Calculated properties

Al-Sb bond oxidation in an aqueous medium with Br2 as the oxidizing agent (AlSb represented by an AlCl2(H2O)-SbH2 cluster), 3 additional explicit water molecules, 1 M etchant, single-step oxidation
functional: r2SCAN-D4/SMD//B3LYP-D4
remark: this method missed its lab check; includes the metal's uptake of water; the metal may hold too few waters
G_rel of the reactant complex (RC) at 25 °C, with the infinitely separated reactants set to zero: -10.9 kJ mol⁻¹
relative Gibbs energy of the post-reaction complex (25 °C, separated reactants as zero): -345.8 kJ mol⁻¹

acid hydrolysis of the Si–O bond in the low-k organosilicate cluster model Si(CH3)F2-OSiH3 by aqueous H3O⁺, associative pathway, 3 additional explicit waters, etchant concentration 1 mol/L
functional: ωB97M-V/SMD//B3LYP-D4
remark: this method missed its lab check; probably too high, as the hydronium must stay beside the bond
G_rel of the reactant complex (RC) at 25 °C, with the infinitely separated reactants set to zero: 39.3 kJ mol⁻¹
relative Gibbs energy of intermediate 1 (adduct, 25 °C, separated reactants = 0): 82.8 kJ mol⁻¹
Gibbs free energy of the second transition state (H transfer) relative to the separated reactants at 25 °C: 97.3 kJ mol⁻¹
relative Gibbs energy of the adduct INT2 (25 °C, separated reactants as zero): 87.1 kJ mol⁻¹
relative Gibbs energy of the post-reaction complex (25 °C, separated reactants as zero): 58.6 kJ mol⁻¹

wet-etch step in which HCl in water breaks the Al-P bond of the AlP cluster model Al(OH)2(H2O)-PH2, via initial addition of the incoming ligand to the metal, 1 M etchant as a preformed complex, 3 added explicit waters
functional: r2SCAN-D4/SMD//B3LYP-D4
remark: this method missed its lab check; includes the metal's uptake of water; the metal may hold too few waters
G_rel of the reactant complex (RC) at 25 °C, with the infinitely separated reactants set to zero: -27.6 kJ mol⁻¹
free energy of the Al–Cl bond-forming transition state TS1 relative to the isolated reactants at 25 °C: -3.5 kJ mol⁻¹
relative Gibbs energy of intermediate 1 (bond intact, new group other than H2O on the metal center, 25 °C, separated reactants = 0): -28.3 kJ mol⁻¹
Gibbs free energy of the second transition state (H transfer) relative to the separated reactants at 25 °C: 0.3 kJ mol⁻¹
free energy of intermediate 2, with the bond unbroken and a new non-aqua ligand on the metal centre, relative to the isolated reactants at 25 °C: -66.5 kJ mol⁻¹
relative Gibbs energy of the post-reaction complex (25 °C, separated reactants as zero): -99.7 kJ mol⁻¹

aqueous Si–N hydrolysis (cluster: SiF3-N(CH3)2, model for: SiCN, reagent: H2O, assisting species: H3PO4), associative pathway, 3 additional explicit waters, etchant concentration 1 mol/L
functional: ωB97M-V/SMD//B3LYP-D4
remark: this method missed its lab check
G_rel of the reactant complex (RC) at 25 °C, with the infinitely separated reactants set to zero: 25.4 kJ mol⁻¹
ΔG‡(TS1) vs. separated reactants (Si–O formation + H transfer, 25 °C): 33.1 kJ mol⁻¹
relative Gibbs energy of intermediate 1 (adduct, 25 °C, separated reactants = 0): -50.4 kJ mol⁻¹
G_rel(TS2) at 25 °C (Si–O bond making, isolated reactants = 0): -22.6 kJ mol⁻¹
relative Gibbs energy of the adduct INT2 (25 °C, separated reactants as zero): -68.5 kJ mol⁻¹
Gibbs energy ΔG at 25 °C of the third TS referenced to the separated reactants (Si–O bond rupture accompanied by 2 hydrogen transfers): -9.0 kJ mol⁻¹

wet-etch step in which H3PO4 in water breaks the Si-O bond of the SiO2 cluster model Si(OH)3-OSi(OH)3, associative pathway, 6 additional explicit waters, etchant concentration 1 mol/L
functional: LC-ωPBE-D3(BJ)/SMD//B3LYP-D4
remark: this method missed its lab check
G_rel of the reactant complex (RC) at 25 °C, with the infinitely separated reactants set to zero: 3.3 kJ mol⁻¹
free energy of the Si–O bond-forming transition state TS1 relative to the isolated reactants at 25 °C: 63.2 kJ mol⁻¹
free energy of the adduct intermediate relative to the isolated reactants at 25 °C: 52.4 kJ mol⁻¹
ΔG‡ of the second TS (Si–O scission with H transfer, 25 °C) measured from the separated reactants: 64.7 kJ mol⁻¹
relative Gibbs energy of the post-reaction complex (25 °C, separated reactants as zero): 18.2 kJ mol⁻¹

aqueous Al-N scission with F⁻ as the etching species (Al(NH2)2(NH3)-NHAl(NH2)2(NH3) cluster for AlN), microsolvated by 3 extra waters, 1 mol/L etchant, metal binds the entering ligand first
functional: LC-ωPBE-D3(BJ)/SMD//B3LYP-D4
remark: this method missed its lab check; includes the metal's uptake of water; the metal may hold too few waters; forms with a further bridge, which can be much lower, were left out
G_rel of the reactant complex (RC) at 25 °C, with the infinitely separated reactants set to zero: -121.4 kJ mol⁻¹
free energy of the Al–F bond-forming transition state TS1 relative to the isolated reactants at 25 °C: -58.4 kJ mol⁻¹
relative Gibbs energy of intermediate 1 (bond intact, new group other than H2O on the metal center, 25 °C, separated reactants = 0): -115.8 kJ mol⁻¹
Gibbs free energy of the second transition state (H transfer) relative to the separated reactants at 25 °C: -80.6 kJ mol⁻¹
free energy of intermediate 2, with the bond unbroken and a new non-aqua ligand on the metal centre, relative to the isolated reactants at 25 °C: -98.8 kJ mol⁻¹
free energy of the third transition state (Al-N bond breaking) with respect to the isolated reactants at 25 °C: -72.0 kJ mol⁻¹

aqueous-phase scission of the silicon–germanium bond in SiH3-GeH3 (a molecular model for SiGe) by the NH2O⁻ ion, associative pathway, 3 additional explicit waters, etchant concentration 1 mol/L
functional: LC-ωPBE-D3(BJ)/SMD//B3LYP-D4
remark: this method missed its lab check
G_rel of the reactant complex (RC) at 25 °C, with the infinitely separated reactants set to zero: 28.3 kJ mol⁻¹
free energy of the Si–O bond-forming transition state TS1 relative to the isolated reactants at 25 °C: 33.0 kJ mol⁻¹
relative Gibbs energy of intermediate 1 (adduct, 25 °C, separated reactants = 0): 12.6 kJ mol⁻¹
second-intermediate free energy referenced to the free reactants (bond broken, entering group bonded to the centre, 25 °C): 28.8 kJ mol⁻¹
ΔG(TS3, H transfer) vs. separated reactants at 25 °C: 57.8 kJ mol⁻¹
relative Gibbs energy of the post-reaction complex (25 °C, separated reactants as zero): -55.8 kJ mol⁻¹

aqueous-phase reaction in which peroxyacetic acid oxidizes the Si–H bond of the silicon model cluster SiH(SiH3)(OH)–H, 1 M etchant, +3 explicit H2O, multi-step oxidation
functional: PBE0-D3(BJ)/SMD//B3LYP-D4
remark: this method missed its lab check
G_rel of the reactant complex (RC) at 25 °C, with the infinitely separated reactants set to zero: 14.6 kJ mol⁻¹
relative Gibbs energy of intermediate 1 (adduct, 25 °C, separated reactants = 0): 68.8 kJ mol⁻¹
ΔG(separated reactants → TS2) at 25 °C with 2 H transfers in TS2: 70.4 kJ mol⁻¹
relative Gibbs energy of the adduct INT2 (25 °C, separated reactants as zero): 33.0 kJ mol⁻¹
Gibbs energy of the third transition state relative to the separated reactants (H-O forms, Si-H breaks, O-O breaks and 3 H transfers, 25 °C): 81.3 kJ/mol
relative Gibbs energy of the post-reaction complex (25 °C, separated reactants as zero): -425.9 kJ mol⁻¹

attack by the O atom of aqueous NH2OH on MoO3 (modeled by the MoO2(OH)-OMoO2OH cluster) with rupture of the Mo–O bond, microsolvated by 3 extra waters, 1 mol/L etchant, metal binds the entering ligand first
functional: ωB97M-V/C-PCM//B3LYP-D4
remark: this method missed its lab check; includes the metal's uptake of water; the metal may hold too few waters; forms with a further bridge, which can be much lower, were left out
G_rel of the reactant complex (RC) at 25 °C, with the infinitely separated reactants set to zero: -52.6 kJ mol⁻¹
ΔG‡(TS1) vs. separated reactants (Mo–O formation + H transfer, 25 °C): -11.2 kJ mol⁻¹
Gibbs free energy of the intermediate (bond intact, new non-water ligand on the metal) relative to the separated reactants at 25 °C: -52.9 kJ mol⁻¹
G(TS2) − G(separated reactants) for the Mo–O bond-breaking step at 25 °C: -11.4 kJ mol⁻¹
relative Gibbs energy of the post-reaction complex (25 °C, separated reactants as zero): -28.4 kJ mol⁻¹

aqueous reaction of water with the ZrO2 model cluster Zr(OH)3-OZr(OH)3 that breaks the Zr–O bond, hydrolysis, 1 extra explicit water, pure water
functional: ωB97M-V/C-PCM//B3LYP-D4
remark: this method missed its lab check; includes the metal's uptake of water; the metal may hold too few waters; forms with a further bridge, which can be much lower, were left out
G_rel of the reactant complex (RC) at 25 °C, with the infinitely separated reactants set to zero: -49.9 kJ mol⁻¹
ΔG(separated reactants → TS) at 25 °C for Zr–O rupture: 1.4 kJ mol⁻¹
relative Gibbs energy of the post-reaction complex (25 °C, separated reactants as zero): 4.7 kJ mol⁻¹

hydrolytic Ge–O bond scission of GeH3-OH by H3O⁺ in aqueous acid, associative pathway, 3 additional explicit waters, etchant concentration 1 mol/L
functional: DLPNO-CCSD(T)/CBS//B3LYP-D4 plus ωB97M-V/SMD solvation
remark: this method missed its lab check
G_rel of the reactant complex (RC) at 25 °C, with the infinitely separated reactants set to zero: 21.6 kJ mol⁻¹
ΔG‡(TS1) vs. separated reactants (Ge–O formation + H transfer, 25 °C): 35.9 kJ mol⁻¹
free energy of the adduct intermediate relative to the isolated reactants at 25 °C: 28.2 kJ mol⁻¹
ΔG‡ of the second TS (Ge–O scission with H transfer, 25 °C) measured from the separated reactants: 38.8 kJ mol⁻¹
relative Gibbs energy of the post-reaction complex (25 °C, separated reactants as zero): 21.8 kJ mol⁻¹

oxidation by aqueous H2O2 of the Si–Si bond in silicon modeled as a Si(OH)3–Si(SiH3)3 cluster, 1 M etchant, +3 explicit H2O, multi-step oxidation
functional: LC-ωPBE-D3(BJ)/SMD//B3LYP-D4
remark: this method missed its lab check
G_rel of the reactant complex (RC) at 25 °C, with the infinitely separated reactants set to zero: 17.8 kJ mol⁻¹
free energy of the adduct intermediate relative to the isolated reactants at 25 °C: 82.0 kJ mol⁻¹
TS2 free energy at 25 °C referenced to infinitely separated reactants (Si-O bond making, Si-Si and O-O bond breaking, 2 H transfers): 114.2 kJ mol⁻¹
relative Gibbs energy of the post-reaction complex (25 °C, separated reactants as zero): -490.6 kJ mol⁻¹

the aqueous cleavage of the Si-Si bond of SiF3-Si(SiH3)(GeH3)2 (a cluster model of SiGe) by HF2⁻, 3 further explicit waters, etchant at 1 mol/L, associative path
functional: LC-ωPBE-D3(BJ)/SMD//B3LYP-D4
remark: this method missed its lab check
G_rel of the reactant complex (RC) at 25 °C, with the infinitely separated reactants set to zero: 26.7 kJ mol⁻¹
free energy of the Si–F bond-forming transition state TS1 relative to the isolated reactants at 25 °C: 28.0 kJ mol⁻¹
relative Gibbs energy of intermediate 1 (adduct, 25 °C, separated reactants = 0): -9.7 kJ mol⁻¹
Gibbs free energy ΔG at 25 °C of the second transition state, in which the Si–F bond forms and hydrogen is transferred, referenced to infinitely separated reactants: 15.9 kJ mol⁻¹
relative Gibbs energy of the adduct INT2 (25 °C, separated reactants as zero): 0.1 kJ mol⁻¹
free energy of the third intermediate, with the bond cleaved and a new group attached to the centre, with respect to the isolated reactants at 25 °C: 20.1 kJ mol⁻¹

wet etching of the Si-N bond in Si(NH2)2-NH of the ring cluster Si(NH2)2NH(SiH2NH)3 (silicon nitride model) by HF and H3O⁺, 3 more waters included explicitly, 1 mol dm⁻³ etchant with its components already associated, proceeds associatively
functional: LC-ωPBE-D3(BJ)/SMD//B3LYP-D4
remark: this method missed its lab check
G_rel of the reactant complex (RC) at 25 °C, with the infinitely separated reactants set to zero: -38.9 kJ mol⁻¹
free energy of the Si–O bond-forming transition state TS1 relative to the isolated reactants at 25 °C: -20.3 kJ mol⁻¹
relative Gibbs energy of intermediate 1 (adduct, 25 °C, separated reactants = 0): -49.5 kJ mol⁻¹
ΔG(separated reactants → TS2) at 25 °C with 2 H transfers in TS2: -44.0 kJ mol⁻¹
relative Gibbs energy of the adduct INT2 (25 °C, separated reactants as zero): -81.1 kJ mol⁻¹
Gibbs energy ΔG of transition state 3 (involving 3 hydrogen transfers) at 25 °C referenced to the reactants at infinite separation: -56.2 kJ mol⁻¹